Simulation summary

r2SCAN+D3(BJ) gives a sheet of TiVSnS6 in R3 (1 layer) a ⟨dNN⟩ of 2.343 Å, a thickness t measured between outermost atomic centres of 2.784 Å and a unit-cell parameter a of 6.074 Å.
HSE06 predicts that a Re_Cu center in copper molybdate-III (substitution level 1/4) (remark: not the ground state; doubtful) has a calculated energy gap between occupied and unoccupied states of 0.000 eV, a total spin magnetic moment of the cell of 2 μB and a maximum spin magnetic moment on a single atom of 2.393 μB.
LDA gives a (110)-oriented surface of Sc3BC3 in No. 123 (7.0 Å thick film) (remark: doubtful: it includes the strain energy of another functional's geometry) a surface energy per unit area of 1.5 J m⁻².
GGA-PBEsol predicts that Zr4PdAu in No. 123 has an elastic stiffness c33 of 152.8 GPa, an elastic stiffness c44 of 72.45 GPa, a polycrystalline Poisson's ratio ν (Hill average) of 0.336, a polycrystalline longitudinal elastic wave velocity vl of 4.635 km/s, a vt (polycrystal) of 2.304 km/s and a Debye temperature from elastic wave velocities of 283.8 K.
r²SCAN gives a neutral Rb vacancy in Rb2AgBr3Cl in Amm2 (28-atom cell) an electronic DOS in a window of about ±0.4 eV centered on the Fermi energy of 0.356 states/eV per atom.
LDA (VWN) predicts that Bi4Te4SeS in P2/m (remark: doubtful: the gap is so narrow that the bands may be inverted) has a directional harmonic mean hole mass ⟨1/mh*⟩⁻¹ of 0.135 m0.
HSEsol predicts that a Pd_Ge center in Hf2Ge in No. 140 (25% Pd-doped) has an electronic DOS in a window of about ±0.4 eV centered on the Fermi energy of 0.506 states/eV per atom.
GGA-PBEsol predicts that a (0001)-oriented surface of Ti2Pt3Zn2 in No. 166 (13.2 Å thick film) has a surface energy per unit area of 1.0 J m⁻².
GGA-PBEsol gives a (110)-oriented surface of Mn3Co in No. 123 (5.9 Å thick film) (remark: doubtful) a ⟨dNN⟩ of 2.399 Å, a film thickness measured between the outermost atomic centers of 4.173 Å and a separation of the closest pair of atoms of 2.355 Å.
r²SCAN gives the (110) surface of YRuRhSn in F-43m (9.2 Å film) a calculated electronic band gap of 0.0 eV.
GGA-PBEsol predicts that a Si_In⁰ center in a sheet of InSiS3 (30-atom supercell) (remark: doubtful) has a total spin magnetic moment of the cell of 0.094 μB and a maximum spin magnetic moment on a single atom of 0.018 μB.
LDA gives a 2D slab of BiTeCl (bismuth tellurochloride) in No. 186 (1-layer) (remark: doubtful) an EA of 4.3 eV.